Task: estimate the r2SCAN result for the Mo$_2$Ta$_2$W(010) surface (Fmmm, #69) (4.6 Å slab).
Answer: γ$_{surf}$ 2.89 J/m2

Q: What does r2SCAN give for neutral Ru$_{\mathrm{Cu}}$ in As$_2$BaCuRu (I$\bar{4}$m2, #119) (25-atom host supercell, chemical potentials taken from the elemental phases)?
A: The energy of formation is -1.01 eV.

Task: estimate the LDA result for neutral V$_{\mathrm{Ge}}$ (next to 3 Se and 3 Te) in Ge$_2$SeSnTe$_2$ (P3m1, #156) (24-atom host supercell).
Answer: calculated largest E$_g$ near the Fermi energy 0.383 eV and calculated energy gap between occupied and unoccupied states 0.000 eV

Task: estimate the revPBE result for ordered PtGe$_{0.25}$Si$_{0.75}$ (Pm, #6) (remark: doubtful: it includes the strain energy of another functional's geometry).
Answer: heat of formation -0.57 eV per atom